DFT results

crystal; space group; case; functional; remark; result
Ca2Zn3; Immm; (100) surface, 6.6 Å film; PET-OMAD-S (machine-learned potential); -; surface energy 0.8 J/m²
Al4GaP4As; Cm; -; TM; -; direction-averaged hole mass mh (harmonic mean) 0.359 m_0
In3GaTe2Se2; Pm; sheet, 1 layer; MVS; doubtful; ionization potential 6.2 eV
In2MgSr2 (100) surface; P4/mbm; slab thickness = 7.9 Å; r²SCAN; -; density of states N(E) averaged over approximately EF ± 0.2 eV 0.730 states/eV per atom